* Heusler MnCo₂Si in #225, (110)-plane biaxial strain: +4.5%: BLYP density of states within about 0.2 eV of the Fermi level 0.340 states/eV per atom, mean Fermi velocity 4.872 10⁵ m/s, spin polarisation near the Fermi level 93.79 %, largest spin moment on one atom 3.069 μB, energy relative to the unstrained cell 41.19 meV/atom, mean in-plane stress, positive in tension 11.40 GPa [observed: unstrained MnCo2Si (Heusler, Fm-3m): ordered moment 3.57 μB (for Mn)]
* PtNi2Si2 in P4/mbm: r2SCAN density of states within about 0.2 eV of the Fermi level 0.148 states/eV per atom
* Nb₃RuCN₂ in #71: r2SCAN density of states within about 0.2 eV of the Fermi level 0.584 states/eV per atom
* Li₂PdAl in #216, using the Li₂AgAl cell parameters: PBEsol density of states within about 0.2 eV of the Fermi level 0.394 states/eV per atom, mean Fermi velocity 8.131 10⁵ m/s, Drude plasma energy (mean over directions) 7.075 eV, resistivity times mean free path, ρλ (mean over directions) 8.733 10⁻¹⁶ Ω m²
* Rh₂CuSi in #225: PBEsol density of states within about 0.2 eV of the Fermi level 0.390 states/eV per atom, mean Fermi velocity 5.179 10⁵ m/s, Drude plasma energy (mean over directions) 5.372 eV, resistivity times mean free path, ρλ (mean over directions) 11.62 10⁻¹⁶ Ω m²
* Zr₂Cu₄ZnAl in #164: r²SCAN+rVV10 density of states within about 0.2 eV of the Fermi level 0.375 states/eV per atom
* RhNiCuSn in F-43m: HSE06 (remark: doubtful: a missing or small moment may come from starting with too little spin, or none) density of states within about 0.2 eV of the Fermi level 0.469 states/eV per atom, mean Fermi velocity 5.592 10⁵ m/s
* cubic Laves phase TaCr₂, (111)-plane biaxial strain: +0.75%: HSE06 density of states within about 0.2 eV of the Fermi level 0.530 states/eV per atom, energy relative to the unstrained cell 1.822 meV/atom, mean in-plane stress, positive in tension 2.952 GPa